formula	symmetry	case	functional	remark	result	experiment
Ba8Bi8HCl39	P2, #3	-	HSEsol	-	calculated band gap Eg 2.6 eV	-
CrCoB	Pnma	dilute Cu solute	r2SCAN	-	solution energy of Cu relative to its pure element 0.69 eV; ΔH_sol(Cu) at saturation 0.69 eV; change in crystal volume on incorporating a single copper impurity 2.1 Å³; enthalpy of solution at saturation relative to that from the pure element 0.00 eV	-
La2O2(O2)	P3_121, #152	-	r2SCAN	-	bulk modulus K 129 GPa	-
inverse spinel Mg2TiO4	Imma, #74	-	PBEsol	-	mass per unit volume 3.56 g/cm3; E_compound − E_competing phases 30 meV/atom	Mg2TiO4 (inverse spinel, Fd-3m): density 3.55 g/cm³
Hf2RePt	Fm-3m, #225	O_i defect	r2SCAN	-	O binding energy (one added atom) 2.38 eV; relaxation volume Ω_rel of an interstitial oxygen atom 5.9 Å³; change in total cell magnetisation on addition of one oxygen atom 0.00 μ_B	-
Ta3Ga2N2	P-6m2	-	r2SCAN	-	magnetic moment 0.0 μB per atom	-
Cu6SbAsS8	P-42m, #111	-	r2SCAN	-	shear modulus 32 GPa; elastic modulus (E) 86 GPa	-
Na2Ni3O7	P-1, #2	-	r²SCAN+U	-	heat of formation -1.1 eV atom⁻¹	-
TaS2I2	C2/m, #12	-	r2SCAN	-	mass per unit volume 5.38 g/cm3; E_compound − E_competing phases 32 meV/atom; cohesive energy 3.98 eV atom⁻¹	-
Ac3BC2N	P2/m, #10	-	r2SCAN	-	mass per unit volume 8.70 g/cm3; E_compound − E_competing phases 33 meV/atom; cohesive energy 5.83 eV atom⁻¹; total DOS at the Fermi energy 0.31 per eV per atom	-
TaWMoAl	Pmmm, #47	(201) face	r2SCAN	-	vacuum work function 4.5 eV	-
Cu10MnPd(PO4)4	P1, #1	-	r2SCAN	-	highest magnetic moment on any atom 4.00 μ_B; spontaneous magnetization 0.00 T; ferromagnetic stabilization energy relative to the lowest competing magnetic order -1 meV per magnetic atom	-
CaAu5	P6/mmm	-	r2SCAN	-	heat of formation -0.4 eV atom⁻¹	-
RbLaO2	R-3m, #166	-	HSE06	-	calculated lowest direct bandgap 4.85 eV; calculated band-gap energy (incl. SOC) 4.75 eV; mass per unit volume 5.39 g/cm3; E_compound − E_competing phases -89 meV/atom	-
BaCaNi3Ge2	Pmma, #51	(102) face, spin polarization neglected	r2SCAN	-	surface energy per unit area 1.0 J m⁻²	-
AgCuBeSiTe4	P2, #3	-	HSE06+D3	-	cell volume per atom 25 Å³/atom	-
RbI	Cmcm	-	r²SCAN+rVV10	-	magnetic moment 0.0 μB per atom	-
RbKY2Ti2Sn2O12	P2_1, #4	-	r²SCAN+rVV10	-	magnetic moment 0.0 μB per atom	-
La4Bi3Te	Cmmm, #65	-	r²SCAN+rVV10	-	mass per unit volume 7.62 g/cm3; E_compound − E_competing phases 0 meV/atom; cohesive energy 4.85 eV atom⁻¹; total DOS at the Fermi energy 0.30 per eV per atom	-
Be7O6S	R3	-	HSE06	-	calculated band gap Eg 6.6 eV	-
Ca2Zr3O8	C2/m, #12	-	r2SCAN	-	magnetic moment 0.0 μB per atom	-
Ag13In7Ga7IO28	P3, #143	-	r²SCANh	-	mass per unit volume 7.26 g/cm3	-
Nd4Si2O7Se3	I4_1/amd, #141	-	r2SCAN	-	mass per unit volume 6.13 g/cm3; E_compound − E_competing phases -3 meV/atom	-
TlCu5O3	P-3m1, #164	-	r²SCAN+U+rVV10	-	heat of formation -0.6 eV atom⁻¹	-
ScNi3Cu2	R3m, #160	slab: large	RPBE	+0.19 eV on another face	nitrogen adsorption energy calculated with the RPBE functional -0.49 eV	-
K7AsS2	Imma, #74	-	HSE06+D3	-	calculated band gap Eg 1.0 eV	-
Ru2TaGe	I4/mmm, #139	-	r2SCAN	-	heat of formation -0.4 eV atom⁻¹	-
MoTeO6	R-3, #148	(01-12) face, on: cation	r2SCAN	-	adsorption energy of H2O at a cation site -1.03 eV; adsorption energy of NH3 at a cation site -1.53 eV; relative energy of adsorption ΔEad(H2O) − ΔEad(NH3) at a surface metal or metalloid ion 0.50 eV	-
NaLi5MgTe4	R3m, #160	-	optB86b-vdW	-	cell volume per atom 25 Å³/atom	-
SnGe4O(AsO4)6	R-3	-	r²SCAN+rVV10	-	heat of formation -1.5 eV atom⁻¹	-
TlW2SbSe6	Pc, #7	-	HSE06+D3	-	heat of formation -0.5 eV atom⁻¹	-
LiMgMnIn13GaAs16	P1, #1	-	r²SCAN+rVV10	-	mass per unit volume 5.38 g/cm3; E_compound − E_competing phases 53 meV/atom; cohesive energy 3.19 eV atom⁻¹; total DOS at the Fermi energy 0.10 per eV per atom	-